Simulation summary

Crystal & System & Theory & Remark & Result \\
\hline
amorphous mixed oxide of indium, gallium and zinc in the atomic proportions 1:3:2 & O atom (bonded to 1 In and 2 Ga; 3.76 Å from the defect) at interstitial H (charge +1; as a hydroxyl; nearest metals Ga at 2.4 Å, Zn at 2.6 Å, Ga at 2.7 Å, Ga at 2.9 Å and Zn at 3.0 Å) & LAK on r²SCAN geometries & such values missed their lab check; a learned potential made the glass & C_Q(¹⁷O) 5.29 MHz \\
amorphous In-Ga-Zn oxide (In:Ga:Zn = 2:1:3) & O atom (bonded to 3 In and 1 Ga; 3.42 Å from the defect) at an O vacancy (charge +2; the missing O was bonded to 1 Ga and 3 Zn; nearest metals Zn at 2.3 Å, Zn at 2.4 Å, Zn at 2.6 Å, Ga at 3.0 Å and Zn at 3.4 Å) & LAK on r²SCAN geometries & such values missed their lab check; a learned potential made the glass & C_Q(¹⁷O) -2.66 MHz \\
amorphous mixed oxide of indium, gallium and zinc in the atomic proportions 1:4:1 & O atom (bonded to 3 Ga at 1.84 to 1.98 Å), defect-free, quenched sample 8 & r²SCAN with semicore states & such values missed their lab check; a learned potential made the glass & C_Q(¹⁷O) 5.57 MHz \\
amorphous Ga-Zn oxide (Ga:Zn = 1:2) & O atom (bonded to 1 Ga and 3 Zn; to 1 Ga and 2 Zn without the defect; 3.47 Å from the defect) at interstitial H (charge -1; as a hydroxyl; nearest metals Ga at 2.4 Å, Ga at 2.5 Å, Zn at 2.8 Å, Ga at 2.8 Å and Zn at 3.3 Å) & HSE06 on r²SCAN geometries & such values missed their lab check; a learned potential made the glass; it may ionize in a larger cell; metals trap two of the electrons, and in HSE06 such forms are almost never as stable as charge +1; includes a lasting rearrangement of the glass & C_Q(¹⁷O) -2.15 MHz \\
amorphous Ga-Zn mixed oxide with a molar Ga-to-Zn ratio of 1:5 & O atom (bonded to 5 Zn; 2.47 Å from the defect) at an O vacancy (charge 0; the missing O was bonded to 4 Zn; nearest metals Zn at 1.6 Å, Zn at 1.7 Å, Zn at 1.9 Å, Zn at 2.4 Å and Zn at 3.1 Å) & DFT-r2SCAN & such values missed their lab check; a learned potential made the glass & C_Q(¹⁷O) 2.14 MHz; electric field gradient asymmetry parameter 0.31 \\
amorphous Ga-Zn oxide (Ga:Zn = 1:1) & O atom (bonded to 3 Ga; 3.37 Å from the defect) at interstitial H (charge +1; as a hydroxyl; nearest metals Zn at 2.5 Å, Ga at 2.5 Å, Ga at 2.5 Å, Ga at 2.6 Å and Zn at 2.8 Å) & LAK on r²SCAN geometries & such values missed their lab check; a learned potential made the glass; includes a lasting rearrangement of the glass & C_Q(¹⁷O) 5.94 MHz \\
amorphous In-Ga oxide (In:Ga = 3:1) & O atom (bonded to 1 In and 2 Ga; 3.16 Å from the defect) at an O vacancy with one H 2.6 Å away (charge -1; as H on metal; the missing O was bonded to 3 In; the metals nearest to the vacant site are In at 1.6 Å, In at 2.2 Å, In at 2.5 Å, In at 2.8 Å and Ga at 3.0 Å) & HSE06 on r²SCAN geometries & such values missed their lab check; a learned potential made the glass; it may ionize in a larger cell; metals trap two of the electrons, and in HSE06 such forms are almost never as stable as charge +1 & C_Q(¹⁷O) 6.25 MHz \\
a-Ga$_2$O$_3$ & O atom (bonded to 3 Ga at 1.84 to 2.06 Å), defect-free, quenched sample 7 & LAK on r²SCAN geometries & such values missed their lab check; a learned potential made the glass & C_Q(¹⁷O) 4.87 MHz \\
amorphous mixed oxide of indium, gallium and zinc in the atomic proportions 2:1:2 & O atom (bonded to 2 In and 1 Zn; 3.86 Å from the defect) at an O vacancy (charge +2; the missing O was bonded to 2 In and 1 Ga; nearest metals Ga at 2.0 Å, In at 2.2 Å, In at 2.5 Å, Ga at 3.3 Å and Zn at 3.6 Å) & LAK on r²SCAN geometries & such values missed their lab check; a learned potential made the glass; includes a lasting rearrangement of the glass & C_Q(¹⁷O) 1.84 MHz \\
amorphous mixed oxide of indium, gallium and zinc in the atomic proportions 1:1:2 & O atom (bonded to 1 Ga and 3 Zn; 3.69 Å from the defect) at an O vacancy holding two H (charge 0; as two H on metals; the missing O was bonded to 1 Ga and 2 Zn; nearest metals Ga at 1.9 Å, Zn at 1.9 Å, Zn at 2.1 Å, Zn at 3.1 Å and Ga at 3.3 Å) & DFT-r2SCAN & such values missed their lab check; a learned potential made the glass & C_Q(¹⁷O) 1.89 MHz; electric field gradient asymmetry parameter 0.71 \\
amorphous In-Zn mixed oxide with a molar In-to-Zn ratio of 5:1 & O atom (bonded to 4 In; 3.37 Å from the defect) at interstitial H (charge -1; as a hydroxyl; nearest metals Zn at 2.2 Å, In at 2.3 Å, In at 2.6 Å, In at 2.8 Å and In at 3.4 Å) & DFT-r2SCAN & such values missed their lab check; a learned potential made the glass; it may ionize in a larger cell; metals trap two of the electrons, and in HSE06 such forms are almost never as stable as charge +1 & C_Q(¹⁷O) -2.99 MHz; electric field gradient asymmetry parameter 0.71 \\
amorphous mixed oxide of indium, gallium and zinc in the atomic proportions 3:2:1 & O atom (bonded to 1 In and 2 Ga at 1.85 to 2.31 Å), defect-free, quenched sample 5 & r²SCAN with semicore states & such values missed their lab check; a learned potential made the glass; the sign means little, as η is near 1 & C_Q(¹⁷O) -3.89 MHz \\
amorphous In-Zn mixed oxide with a molar In-to-Zn ratio of 2:1 & O atom (bonded to 1 In and 3 Zn; 2.98 Å from the defect) at an O vacancy holding one H (charge -1; as H on metal; the missing O was bonded to 2 In and 1 Zn; nearest metals In at 1.4 Å, In at 2.0 Å, Zn at 3.1 Å, Zn at 3.2 Å and In at 3.7 Å) & LAK on r²SCAN geometries & such values missed their lab check; a learned potential made the glass; metals trap two of the electrons, and in HSE06 such forms are almost never as stable as charge +1; includes a lasting rearrangement of the glass & C_Q(¹⁷O) -3.00 MHz \\
amorphous mixed oxide of indium, gallium and zinc in the atomic proportions 2:3:1 & O atom (bonded to 3 Ga; 2.36 Å from the defect) at an O vacancy holding one H (charge -1; as H on metal; the missing O was bonded to 1 In, 2 Ga and 1 Zn; nearest metals Zn at 1.6 Å, Ga at 2.0 Å, Ga at 2.1 Å, In at 2.5 Å and Ga at 2.9 Å) & DFT-r2SCAN & such values missed their lab check; a learned potential made the glass; it may ionize in a larger cell; metals trap two of the electrons, and in HSE06 such forms are almost never as stable as charge +1 & C_Q(¹⁷O) 4.56 MHz; electric field gradient asymmetry parameter 0.89 \\
amorphous mixed oxide of indium, gallium and zinc in the atomic proportions 1:3:6 & O atom (bonded to 1 In, 1 Ga and 1 Zn at 1.81 to 2.13 Å), defect-free, quenched sample 5 & LAK on r²SCAN geometries & such values missed their lab check; a learned potential made the glass; the sign means little, as η is near 1 & C_Q(¹⁷O) -3.63 MHz \\
amorphous In-Ga mixed oxide with a molar In-to-Ga ratio of 2:1 & O atom (bonded to 1 In and 2 Ga; 3.67 Å from the defect) at an O vacancy (charge 0; the missing O was bonded to 1 In and 2 Ga; nearest metals In at 1.5 Å, Ga at 1.9 Å, In at 3.2 Å, Ga at 3.2 Å and Ga at 3.4 Å) & HSE06 on r²SCAN geometries & such values missed their lab check; a learned potential made the glass; includes a lasting rearrangement of the glass & C_Q(¹⁷O) 5.25 MHz \\